r2SCAN run on Eu2H3Br (P-3m1, trigonal) finished: effective density of valence states at 300 K = 2.2e+18 per cm³, distance to the next valence band of its spin = 0.64 eV, distance to the valence top of the other spin = 2.13 eV
r2SCAN+U+rVV10 run on CoHgCl4 (P-42c, tetragonal) finished: effective density of valence states at 300 K = 9.3e+19 per cm³, distance to the next valence band of its spin = 0.00 eV, distance to the valence top of the other spin = 0.23 eV
r2SCAN+rVV10 run on Pb2US4 (Pbam) finished: effective density of valence states at 300 K = 4.2e+20 per cm³, distance to the next valence band of its spin = 0.00 eV, distance to the valence top of the other spin = 0.83 eV
r2SCAN run on CaYPuO6 (P-31c) finished: effective density of valence states at 300 K = 2.3e+20 per cm³, distance to the next valence band of its spin = 0.10 eV, distance to the valence top of the other spin = 0.12 eV